First-principles data

When BaTi2As2O (#123) (face: (0 0 1), rich: Ba) is calculated with r²SCAN, the surface energy of the most stable (001) termination in the Ba-rich limit is 0.55 J/m2.